Compound, System, Functional, Remark, Zero-point vibrational energy (ZPVE) correction to the transition-state energy vs separated reactants [eV]
amorphous HfO2 with 6.7 OH per nm², "reaction O-H* + Y(MeCp)3 → O-Y(MeCp)2* + MeCpH (Y(MeCp)3 = tris(methylcyclopentadienyl)yttrium), 1.19 nm² cell", r2SCAN+rVV10, one patch of a glass that a learned potential made, -0.08